Simulation summary

Q: What does DFT-r2SCAN give for Ba$_{2}$LuNbO$_{6}$ in #225?
A: The single-crystal elastic constant C11 is 305 GPa, the single-crystal elastic constant C12 is 78.4 GPa and the single-crystal elastic constant C44 is 82.6 GPa.

Task: estimate the r2SCAN+rVV10 result for Ag2SnTe3 in Cmc21.
Answer: single-crystal elastic constant C44 8.9 GPa, single-crystal elastic constant C55 10.6 GPa and single-crystal elastic constant C66 11.3 GPa

Task: estimate the DFT-r2SCAN result for La4InSn3 in Pmm2.
Answer: single-crystal elastic constant C11 94.3 GPa, single-crystal elastic constant C12 48.1 GPa, single-crystal elastic constant C13 25.8 GPa, single-crystal elastic constant C22 84.3 GPa, single-crystal elastic constant C23 35.0 GPa and single-crystal elastic constant C33 113 GPa

Q: What does r2SCAN+rVV10 give for GeVTe$_{6}$ in #12?
A: The single-crystal elastic constant C11 is 29.3 GPa, the single-crystal elastic constant C12 is 13.9 GPa, the single-crystal elastic constant C13 is 11.0 GPa, the single-crystal elastic constant C22 is 89.7 GPa, the single-crystal elastic constant C23 is 17.8 GPa and the single-crystal elastic constant C33 is 48.7 GPa.

Q: What does DFT-r2SCAN give for Zr$_{2}$Zn$_{2}$Al in #65?
A: The single-crystal elastic constant C11 is 199 GPa, the single-crystal elastic constant C12 is 65.1 GPa, the single-crystal elastic constant C13 is 91.1 GPa, the single-crystal elastic constant C22 is 212 GPa, the single-crystal elastic constant C23 is 71.6 GPa and the single-crystal elastic constant C33 is 159 GPa.

Q: What does DFT-r2SCAN give for Rb in #229?
A: The single-crystal elastic constant C11 is 3.1 GPa, the single-crystal elastic constant C12 is 2.4 GPa and the single-crystal elastic constant C44 is 1.8 GPa.
Measurements on it find a C11 of 2.96 GPa (single crystal, 298 K), a C12 of 2.5 GPa (bcc, 298 K) and a C44 of 1.7 GPa (bcc, 298 K).

Q: What does DFT-r2SCAN give for HoRu2Si2 in No. 139?
A: The single-crystal elastic constant C11 is 290 GPa, the single-crystal elastic constant C12 is 129 GPa, the single-crystal elastic constant C13 is 104 GPa, the single-crystal elastic constant C33 is 246 GPa, the single-crystal elastic constant C44 is 76.0 GPa and the single-crystal elastic constant C66 is 127 GPa.

Q: What does DFT-r2SCAN give for Au$_{2}$InGaO$_{6}$ in #15?
A: The single-crystal elastic constant C44 is 39.5 GPa, the single-crystal elastic constant C55 is 66.6 GPa, the single-crystal elastic constant C66 is 80.4 GPa, the single-crystal elastic constant C15 is 79.7 GPa, the single-crystal elastic constant C25 is 2.2 GPa and the single-crystal elastic constant C35 is 6.1 GPa.

Task: estimate the DFT-r2SCAN result for Hf$_{2}$ON$_{2}$ in #1.
Answer: single-crystal elastic constant C44 111 GPa, single-crystal elastic constant C55 106 GPa, single-crystal elastic constant C66 106 GPa, single-crystal elastic constant C14 -2.3 GPa, single-crystal elastic constant C15 -2.6 GPa and single-crystal elastic constant C16 0.3 GPa

Task: estimate the DFT-r2SCAN result for apatite-type NaSr$_{3}$Y(PO$_{4}$)$_{3}$F in #147.
Answer: single-crystal elastic constant C15 5.8 GPa

Task: estimate the r2SCAN+U result for CrAsO$_{4}$ in #74.
Answer: single-crystal elastic constant C44 49.5 GPa, single-crystal elastic constant C55 53.8 GPa and single-crystal elastic constant C66 53.8 GPa

Q: What does DFT-r2SCAN give for Sc$_{6}$Co$_{5}$Rh in #65?
A: The single-crystal elastic constant C44 is 56.0 GPa, the single-crystal elastic constant C55 is 56.1 GPa and the single-crystal elastic constant C66 is 76.5 GPa.

Task: estimate the DFT-r2SCAN result for Rb2K2RuO4 in C2/m.
Answer: single-crystal elastic constant C11 53.8 GPa, single-crystal elastic constant C12 21.9 GPa, single-crystal elastic constant C13 25.3 GPa, single-crystal elastic constant C22 87.8 GPa, single-crystal elastic constant C23 14.9 GPa and single-crystal elastic constant C33 72.8 GPa

Q: What does DFT-r2SCAN give for Y2RuGe2 in C2/m?
A: The single-crystal elastic constant C44 is 58.6 GPa, the single-crystal elastic constant C55 is 52.0 GPa, the single-crystal elastic constant C66 is 72.9 GPa, the single-crystal elastic constant C15 is -8.7 GPa, the single-crystal elastic constant C25 is 1.3 GPa and the single-crystal elastic constant C35 is 12.6 GPa.

Task: estimate the DFT-r2SCAN result for AuAlS$_{2}$ in #166.
Answer: single-crystal elastic constant C11 123 GPa, single-crystal elastic constant C12 38.7 GPa, single-crystal elastic constant C13 51.5 GPa, single-crystal elastic constant C33 349 GPa, single-crystal elastic constant C44 13.3 GPa and single-crystal elastic constant C14 7.5 GPa

Task: estimate the DFT-r2SCAN result for MnCu$_{4}$Zn$_{3}$ in #166.
Answer: single-crystal elastic constant C11 226 GPa, single-crystal elastic constant C12 90.3 GPa, single-crystal elastic constant C13 69.7 GPa, single-crystal elastic constant C33 243 GPa, single-crystal elastic constant C44 35.0 GPa and single-crystal elastic constant C14 -40.3 GPa

Q: What does DFT-r2SCAN give for Mg4Zn3 in P6/mmm?
A: The single-crystal elastic constant C11 is 119 GPa, the single-crystal elastic constant C12 is 40.1 GPa, the single-crystal elastic constant C13 is 27.1 GPa, the single-crystal elastic constant C33 is 85.3 GPa and the single-crystal elastic constant C44 is 21.3 GPa.

Q: What does r2SCAN+rVV10 give for C$_{12}$H$_{12}$Br$_{4}$O$_{2}$ in #15?
A: The single-crystal elastic constant C44 is 1.7 GPa, the single-crystal elastic constant C55 is 2.1 GPa, the single-crystal elastic constant C66 is 10.0 GPa, the single-crystal elastic constant C15 is 2.8 GPa, the single-crystal elastic constant C25 is -1.9 GPa and the single-crystal elastic constant C35 is -0.2 GPa.

Task: estimate the DFT-r2SCAN result for Hf$_{5}$Cu$_{3}$ in #123.
Answer: single-crystal elastic constant C11 203 GPa, single-crystal elastic constant C12 72.9 GPa, single-crystal elastic constant C13 103 GPa, single-crystal elastic constant C33 173 GPa, single-crystal elastic constant C44 67.0 GPa and single-crystal elastic constant C66 51.8 GPa

Task: estimate the DFT-r2SCAN result for SmRu2 in P63/mmc.
Answer: single-crystal elastic constant C11 209 GPa, single-crystal elastic constant C12 159 GPa, single-crystal elastic constant C13 123 GPa, single-crystal elastic constant C33 222 GPa and single-crystal elastic constant C44 32.4 GPa

Q: What does DFT-r2SCAN give for LaSiAs$_{3}$ in #33?
A: The single-crystal elastic constant C11 is 102 GPa, the single-crystal elastic constant C12 is 37.2 GPa, the single-crystal elastic constant C13 is 13.3 GPa, the single-crystal elastic constant C22 is 120 GPa, the single-crystal elastic constant C23 is 28.5 GPa and the single-crystal elastic constant C33 is 138 GPa.

Task: estimate the DFT-r2SCAN result for ScNiCuSi2 in I-4m2.
Answer: single-crystal elastic constant C11 225 GPa, single-crystal elastic constant C12 79.8 GPa, single-crystal elastic constant C13 114 GPa, single-crystal elastic constant C33 250 GPa, single-crystal elastic constant C44 80.2 GPa and single-crystal elastic constant C66 66.5 GPa

Task: estimate the r2SCAN+U+rVV10 result for CoMoTeO$_{6}$ in #18.
Answer: single-crystal elastic constant C44 18.7 GPa, single-crystal elastic constant C55 25.7 GPa and single-crystal elastic constant C66 53.0 GPa

Q: What does r2SCAN+U give for MgFeV(P2O7)2 in P1?
A: The single-crystal elastic constant C11 is 148 GPa, the single-crystal elastic constant C12 is 48.2 GPa, the single-crystal elastic constant C13 is 44.4 GPa, the single-crystal elastic constant C22 is 134 GPa, the single-crystal elastic constant C23 is 49.8 GPa and the single-crystal elastic constant C33 is 113 GPa.